{"formula": "aqueous [Cu(NCS)(H2O)3]", "case": "tetrahedral, singlet, ligand bound by 1 N; ligand, in any protonation state: thiocyanate", "xc": "B3LYP-D4/C-PCM with 12 explicit outer waters", "dav(Cu–N_ligand) [Å]": 1.897, "Cu–water bond distance (avg.) [Å]": 2.208, "number of solute–H···OH₂ hydrogen bonds to the outer waters": 6, "number of H-bonds accepted by the solute from the outer waters": 5}